DFT results

r²SCAN on r²SCAN+rVV10 geometries predicts that a surface O atom (bonded to 2 Hf, and to Mo of the adsorbate; 0.1 Å below the adsorbate-free surface's top heavy atom) beside intact adsorbed MoF6 on aminated (001) surface of monoclinic HfO2 with 3.8 bridging NH2 and 3.8 bridging OH groups per nm² (coverage = 0.95/nm2) (remark: the surface is metastable, as it has a lower form; at best metastable, as a reacted form is lower) has a Bader charge of O (ground state) of -1.12 e.